With scalar-relativistic MP2, we obtain for an isolated C⁰–Mg⁰ atom pair (CM-frame energies, classical scattering off the repulsive wall of the lowest electronic state found) (remark: not checked against measurements) a σm at 100 eV of 1.69 Å², a σm at 300 eV of 0.830 Å², a σm at 1000 eV of 0.339 Å² and a σm at 3000 eV of 0.116 Å².
With scalar-relativistic r2SCAN, we obtain for an isolated Be⁰–Hg⁰ atom pair (CM-frame energies, classical scattering off the repulsive wall of the lowest electronic state found) (remark: not checked against measurements) a σm at 100 eV of 2.63 Å², a σm at 300 eV of 1.47 Å², a σm at 1000 eV of 0.671 Å² and a σm at 3000 eV of 0.295 Å².
With scalar-relativistic r2SCAN, we obtain for an isolated pair of neutral O and Bi atoms (lowest electronic state found, classical scattering by the repulsive part of the potential, by centre-of-mass energy) (remark: not checked against measurements) a σm at 100 eV of 3.42 Å², a σm at 300 eV of 2.06 Å², a σm at 1000 eV of 1.05 Å² and a σm at 3000 eV of 0.503 Å².
With scalar-relativistic Hartree-Fock, we obtain for an isolated pair of neutral Hf and Pb atoms (lowest electronic state found, classical scattering by the repulsive part of the potential, by centre-of-mass energy) (remark: not checked against measurements) a σm at 100 eV of 6.06 Å², a σm at 300 eV of 3.88 Å², a σm at 1000 eV of 2.27 Å² and a σm at 3000 eV of 1.32 Å².
With scalar-relativistic LDA, we obtain for an isolated As⁰–Ta⁰ atom pair (CM-frame energies, classical scattering off the repulsive wall of the lowest electronic state found) (remark: not checked against measurements) a σm at 100 eV of 4.61 Å², a σm at 300 eV of 2.97 Å², a σm at 1000 eV of 1.68 Å² and a σm at 3000 eV of 0.945 Å².
Calculations on an isolated Zn⁰–Te⁰ atom pair (CM-frame energies, classical scattering off the repulsive wall of the lowest electronic state found) with scalar-relativistic ωB97M-V (remark: not checked against measurements) yield a σm at 100 eV of 4.42 Å², a σm at 300 eV of 2.86 Å², a σm at 1000 eV of 1.60 Å² and a σm at 3000 eV of 0.841 Å².
Calculations on an isolated Ba⁰–Pb⁰ atom pair (CM-frame energies, classical scattering off the repulsive wall of the lowest electronic state found) with scalar-relativistic CCSD(T) (remark: not checked against measurements) yield a σm at 100 eV of 6.56 Å² and a σm at 300 eV of 4.16 Å².
Calculations on an isolated Ni⁰–Os⁰ atom pair (CM-frame energies, classical scattering off the repulsive wall of the lowest electronic state found) with scalar-relativistic ωB97M-V (remark: not checked against measurements) yield a σm at 100 eV of 4.07 Å², a σm at 300 eV of 2.69 Å², a σm at 1000 eV of 1.58 Å² and a σm at 3000 eV of 0.894 Å².
Calculations on an isolated Au⁰–Pb⁰ atom pair (CM-frame energies, classical scattering off the repulsive wall of the lowest electronic state found) with scalar-relativistic r2SCAN (remark: not checked against measurements) yield a σm at 100 eV of 6.20 Å², a σm at 300 eV of 4.16 Å², a σm at 1000 eV of 2.45 Å² and a σm at 3000 eV of 1.41 Å².
With scalar-relativistic ωB97M-V, we obtain for an isolated B⁰–Sr⁰ atom pair (CM-frame energies, classical scattering off the repulsive wall of the lowest electronic state found) (remark: not checked against measurements) a σm at 100 eV of 2.53 Å², a σm at 300 eV of 1.36 Å², a σm at 1000 eV of 0.591 Å² and a σm at 3000 eV of 0.242 Å².
With scalar-relativistic CCSD(T), we obtain for an isolated Ca⁰–Sn⁰ atom pair (CM-frame energies, classical scattering off the repulsive wall of the lowest electronic state found) (remark: not checked against measurements) a σm at 100 eV of 4.73 Å², a σm at 300 eV of 2.77 Å², a σm at 1000 eV of 1.42 Å² and a σm at 3000 eV of 0.709 Å².
With scalar-relativistic PBE0, we obtain for an isolated Ni⁰–Re⁰ atom pair (CM-frame energies, classical scattering off the repulsive wall of the lowest electronic state found) (remark: not checked against measurements) a σm at 100 eV of 4.04 Å², a σm at 300 eV of 2.67 Å², a σm at 1000 eV of 1.57 Å² and a σm at 3000 eV of 0.887 Å².
Calculations on an isolated Y⁰–Lu⁰ atom pair (CM-frame energies, classical scattering off the repulsive wall of the lowest electronic state found) with scalar-relativistic MP2 (remark: not checked against measurements; far from CCSD(T), as second order isn't enough) yield a σm at 100 eV of 4.92 Å², a σm at 300 eV of 3.17 Å² and a σm at 1000 eV of 1.81 Å².
With scalar-relativistic LDA, we obtain for an isolated Be⁰–Ge⁰ atom pair (CM-frame energies, classical scattering off the repulsive wall of the lowest electronic state found) (remark: not checked against measurements) a σm at 100 eV of 1.89 Å², a σm at 300 eV of 0.994 Å², a σm at 1000 eV of 0.421 Å² and a σm at 3000 eV of 0.164 Å².
Calculations on an isolated Rh⁰–Tl⁰ atom pair (CM-frame energies, classical scattering off the repulsive wall of the lowest electronic state found) with scalar-relativistic ωB97M-V (remark: not checked against measurements) yield a σm at 100 eV of 5.64 Å², a σm at 300 eV of 3.68 Å², a σm at 1000 eV of 2.12 Å² and a σm at 3000 eV of 1.19 Å².
With scalar-relativistic r2SCAN, we obtain for an isolated pair of neutral H and Na atoms (lowest electronic state found, classical scattering by the repulsive part of the potential, by centre-of-mass energy) (remark: not checked against measurements) a σm at 100 eV of 0.467 Å², a σm at 300 eV of 0.184 Å² and a σm at 1000 eV of 0.0525 Å².
With scalar-relativistic r2SCAN, we obtain for an isolated O⁰–Te⁰ atom pair (CM-frame energies, classical scattering off the repulsive wall of the lowest electronic state found) (remark: not checked against measurements) a σm at 100 eV of 3.15 Å², a σm at 300 eV of 1.87 Å², a σm at 1000 eV of 0.912 Å² and a σm at 3000 eV of 0.416 Å².
Calculations on an isolated Mg⁰–Cs⁰ atom pair (CM-frame energies, classical scattering off the repulsive wall of the lowest electronic state found) with scalar-relativistic ωB97M-V (remark: not checked against measurements) yield a σm at 100 eV of 4.37 Å², a σm at 300 eV of 2.40 Å², a σm at 1000 eV of 1.19 Å² and a σm at 3000 eV of 0.557 Å².
With scalar-relativistic PBE0, we obtain for an isolated Sb⁰–Ir⁰ atom pair (CM-frame energies, classical scattering off the repulsive wall of the lowest electronic state found) (remark: not checked against measurements) a σm at 100 eV of 5.65 Å², a σm at 300 eV of 3.75 Å², a σm at 1000 eV of 2.16 Å² and a σm at 3000 eV of 1.22 Å².
With scalar-relativistic PBE0, we obtain for an isolated Mg⁰–Pd⁰ atom pair (CM-frame energies, classical scattering off the repulsive wall of the lowest electronic state found) (remark: not checked against measurements) a σm at 100 eV of 3.56 Å², a σm at 300 eV of 2.13 Å², a σm at 1000 eV of 1.05 Å² and a σm at 3000 eV of 0.502 Å².
Calculations on an isolated V⁰–Rb⁰ atom pair (CM-frame energies, classical scattering off the repulsive wall of the lowest electronic state found) with scalar-relativistic LDA (remark: not checked against measurements) yield a σm at 100 eV of 4.03 Å², a σm at 300 eV of 2.46 Å², a σm at 1000 eV of 1.28 Å² and a σm at 3000 eV of 0.625 Å².
Calculations on an isolated pair of neutral Cl and Tl atoms (lowest electronic state found, classical scattering by the repulsive part of the potential, by centre-of-mass energy) with scalar-relativistic CCSD(T) (remark: not checked against measurements) yield a σm at 100 eV of 4.52 Å², a σm at 300 eV of 2.78 Å² and a σm at 1000 eV of 1.51 Å².
Calculations on an isolated F⁰–Ga⁰ atom pair (CM-frame energies, classical scattering off the repulsive wall of the lowest electronic state found) with scalar-relativistic PBE0 (remark: not checked against measurements) yield a σm at 100 eV of 2.50 Å², a σm at 300 eV of 1.46 Å², a σm at 1000 eV of 0.687 Å² and a σm at 3000 eV of 0.314 Å².
With scalar-relativistic PBE0, we obtain for an isolated He⁰–Ta⁰ atom pair (CM-frame energies, classical scattering off the repulsive wall of the lowest electronic state found) (remark: not checked against measurements) a σm at 100 eV of 1.73 Å², a σm at 300 eV of 0.897 Å², a σm at 1000 eV of 0.385 Å² and a σm at 3000 eV of 0.155 Å².